Simulation summary

Sr2BiVO6 (space group Cmc21), at 300 K
functional: r2SCAN
frequency below which heat is carried (50%): 41 cm-1
frequency below which heat is carried (90%): 316 cm-1

olivine-type CaMnGeO4, for T = 600 K
functional: r2SCAN+U
cubic forces at classical thermal displacements percent of harmonic: 23
four phonon percent of heat carrying phonons scattering: 10
tunnelling percent of conductivity: 21

MnPd2O6 (space group P-31m)
functional: r2SCAN+rVV10 and HSE06
highest polar longitudinal frequency: 660 cm-1

NaAlP2S6 (space group Fdd2)
functional: r2SCAN
largest longitudinal e: 0.11 C/m²
largest longitudinal d: 5.3 pC/N
largest shear d: 9.7 pC/N
size of hydrostatic d: 1.6 pC/N
largest longitudinal g: 95.0 mV m/N
largest thickness coupling k2: 0.3 %

NiP2Se6 (space group #5)
functional: HSE06 + spin-orbit coupling
undoped conductivity over relaxation time (best conducting, 300 K): 7.6e-05 ×10¹⁸ per Ω m s
undoped conductivity over relaxation time (best conducting, 600 K): 0.048 ×10¹⁸ per Ω m s
undoped conductivity over relaxation time (best conducting, 900 K): 0.48 ×10¹⁸ per Ω m s
undoped conductivity over relaxation time (second, 300 K): 5.2e-05 ×10¹⁸ per Ω m s
undoped conductivity over relaxation time (second, 600 K): 0.034 ×10¹⁸ per Ω m s
undoped conductivity over relaxation time (second, 900 K): 0.38 ×10¹⁸ per Ω m s

Li5Tl2 (space group R-3m)
functional: PBEsol + spin-orbit coupling
electron phonon coupling lambda: 0.55
three lowest branches share of lambda: 39 %
superconducting temperature: 0.94 K
superconducting temperature anisotropic: 0.98 K
superconducting temperature by McMillan's formula: 1.3 K
superconducting temperature by Allen and Dynes formula: 1.3 K

Ca4MgSe5 (space group #166), electron transport
functional: r2SCAN + spin-orbit coupling
highest power factor over relaxation time (300 K): 10 ×10¹⁰ W/(m K² s)
highest power factor over relaxation time (600 K): 23 ×10¹⁰ W/(m K² s)
highest power factor over relaxation time (900 K): 36 ×10¹⁰ W/(m K² s)

Sr2H3I (space group P-3m1)
functional: r2SCAN
highest phonon frequency: 1024 cm-1
highest longitudinal phonon frequency at gamma: 1024 cm-1
mean phonon frequency: 442 cm-1
Debye temperature of the mean phonon frequency: 848 K
widest phonon gap: 284 cm-1
zero point energy: 82.2 meV/atom

YRh2Si2 (space group #139), Si 2p3/2 level
functional: HSE06
binding energy from the Fermi level: 99.16 eV

CaSn4Se5 (space group Immm), electrons
functional: HSE06 + spin-orbit coupling
Seebeck coefficient at 600 K (doping 1e+18 per cm³): -55 μV/K
Seebeck coefficient at 600 K (doping 1e+19 per cm³): -288 μV/K
Seebeck coefficient at 600 K (doping 1e+20 per cm³): -149 μV/K
Seebeck coefficient at 600 K (doping 1e+21 per cm³): -59 μV/K

In2GeS (space group #122), for T = 600 K
functional: r2SCAN+rVV10
frequency below which heat is carried in 100 nm grains (50%): 43 cm-1
frequency below which heat is carried in 100 nm grains (90%): 106 cm-1

Sr2ScSbO6 (space group P21/c), at 600 K
functional: r2SCAN
frequency below which heat is carried (50%): 70 cm-1
frequency below which heat is carried (90%): 360 cm-1